Calculated properties

At the transition-state theory on HSE06-D3(BJ)//r2SCAN+rVV10 level, the reaction O-[C3H9Si]* + AlMe2(OiPr) → O-AlMe(OiPr)* + [C3H9Si]Me (AlMe2(OiPr) = isopropoxodimethylaluminium) at a full inhibitor layer of (dimethylamino)trimethylsilane (bound by SiMe3(NMe2) + H* → SiC3H9* + C2H7N; 2.8 per nm²), less one molecule per cell, on non-crystalline SiO2 with 4.1 surface OH groups per square nanometer (1.45 nm² supercell, gas pressure 10 Pa) (remark: not checked against measurements; one patch of a glass that a learned potential made; the slab has a lower form; with estimated vibrations) shows a log10(r_net / s⁻¹) per site at 150 °C, competing reactions neglected of -11.5, a log10(r_net / s⁻¹) per site at 250 °C, competing reactions neglected of -9.9 and a log10(r_net / s⁻¹) per site at 350 °C, competing reactions neglected of -8.7.

At the transition-state theory on optB88-vdW//r2SCAN+rVV10 level, the reaction Mo(PhEt)2 → Mo(PhEt)* + PhEt* (Mo(PhEt)2 = bis(ethylbenzene)molybdenum) at a full inhibitor layer of acetic acid (bound by AcOH → C2H3O2* + ½ H2; 5.6 per nm²) on bare (100) face of TiN (1.78 nm² supercell, gas pressure 10 Pa) (remark: not checked against measurements; from a constrained structure, not a true saddle; its electronic state is in doubt; the final products' energy is unknown; with estimated vibrations) shows a log10(r_net / s⁻¹) per site at 150 °C, competing reactions neglected of -74.8, a log10(r_net / s⁻¹) per site at 250 °C, competing reactions neglected of -60.8 and a log10(r_net / s⁻¹) per site at 350 °C, competing reactions neglected of -51.3.

According to transition-state theory on optB88-vdW//r2SCAN+rVV10, the reaction O-[C6H15Si]* + MoCl5 → O-MoCl4* + [C6H15Si]Cl at a full inhibitor layer of butyl(dimethylamino)dimethylsilane (bound by SiMe2(nBu)(NMe2) + H* → SiC6H15* + C2H7N; 2.7 per nm²) on non-crystalline Al2O3 with 7.2 surface OH groups per square nanometer (1.11 nm² supercell, gas pressure 10 Pa) (remark: not checked against measurements; an unconfirmed saddle; one patch of a glass that a learned potential made; the separated products may be too high; the slab has a lower form; with estimated vibrations) has a log10(r_net / s⁻¹) per site at 250 °C, competing reactions neglected of -13.3, a log10(r_net / s⁻¹) per site at 400 °C, competing reactions neglected of -10.9 and a log10(r_net / s⁻¹) per site at 550 °C, competing reactions neglected of -9.3.

According to transition-state theory on ωB97M-V//r2SCAN+rVV10, the reaction Mo(CO)6 → Mo(CO)5* + CO at a full inhibitor layer of CF3COOH (bound by CF3COOH + NH2* → C2O2F3* + NH3; 3.4 per nm²), less one molecule per cell, on a-Si3N4 surface bearing 4.3 NH2 groups and 4.3 NH groups per nm² (1.16 nm² supercell, gas pressure 10 Pa) (remark: not checked against measurements; its edge-sharing tetrahedra may be unusually reactive; one patch of a glass that a learned potential made; the slab has a lower form; with estimated vibrations) has a log10(r_net / s⁻¹) per site at 150 °C, competing reactions neglected of -9.7, a log10(r_net / s⁻¹) per site at 250 °C, competing reactions neglected of -8.0 and a log10(r_net / s⁻¹) per site at 350 °C, competing reactions neglected of -6.9.

At the transition-state theory on r2SCAN+rVV10 level, the reaction C2H5O* → C2H4 + OH* at a full inhibitor layer of ethanol (bound by EtOH + OH* → C2H5O* + H2O; 5.6 per nm²) on OH-covered Cu2O(100) (5.6 bridging OH per nm²), a model for native Cu oxide (1.43 nm² periodic slab model) (remark: this method missed its lab check on layers' densities and losses) shows a log10(r_net / s⁻¹) per site at 150 °C, competing reactions neglected of -13.5, a log10(r_net / s⁻¹) per site at 250 °C, competing reactions neglected of -8.3, a log10(r_net / s⁻¹) per site at 350 °C, competing reactions neglected of -4.8 and a log10(r_net / s⁻¹) per site at 450 °C, competing reactions neglected of -2.3.

According to transition-state theory on HSE06-D3(BJ)//r2SCAN+rVV10, the reaction GeH4 → GeH3* + H* on Si0.5Ge0.5(100)-(2×1):Cl (1 Cl per dimer atom) (1.22 nm² supercell, gas pressure 10 Pa) (remark: r2SCAN+rVV10 missed its lab check on sticking probabilities; one random arrangement of the alloy; the product can fall back, so it assumes a further step that takes 1 s; with estimated vibrations) has a log10(r_net / s⁻¹) per site at 150 °C, competing reactions neglected of -17.6, a log10(r_net / s⁻¹) per site at 250 °C, competing reactions neglected of -14.3, a log10(r_net / s⁻¹) per site at 350 °C, competing reactions neglected of -13.8 and a log10(r_net / s⁻¹) per site at 450 °C, competing reactions neglected of -13.5.

At the transition-state theory on HSE06-D3(BJ)//r2SCAN+rVV10 level, the reaction BuSH → SBu* + H* (by S-H scission; BuSH = butanethiol) on amorphous HfO2 surface with 6.7 F atoms per nm² (1.19 nm² supercell, gas pressure 10 Pa) (remark: r2SCAN+rVV10 missed its lab check on sticking probabilities; includes a rearrangement of the surface; one patch of a glass that a learned potential made; the product can fall back, so it assumes a further step that takes 1 s; the slab has a lower form; with estimated vibrations) shows a log10(r_net / s⁻¹) per site at 150 °C, competing reactions neglected of -9.4, a log10(r_net / s⁻¹) per site at 250 °C, competing reactions neglected of -8.2, a log10(r_net / s⁻¹) per site at 350 °C, competing reactions neglected of -9.0 and a log10(r_net / s⁻¹) per site at 450 °C, competing reactions neglected of -9.7.

According to transition-state theory on optB88-vdW//r2SCAN+rVV10, the reaction HfCp(OMe)3 → C8H13HfO3* + H* (by C-H scission; HfCp(OMe)3 = (cyclopentadienyl)trimethoxohafnium) at a full inhibitor layer of aniline (bound by aniline → C6H6N* + ½ H2; 1.9 per nm²), less one molecule per cell, on bare Ru(0001) (1.57 nm² cell, gas at 10 Pa) (remark: not checked against measurements; assumes that the H is carried off; with estimated vibrations) has a log10(r_net / s⁻¹) per site at 150 °C, competing reactions neglected of 4.1, a log10(r_net / s⁻¹) per site at 250 °C, competing reactions neglected of 4.0 and a log10(r_net / s⁻¹) per site at 350 °C, competing reactions neglected of 3.0.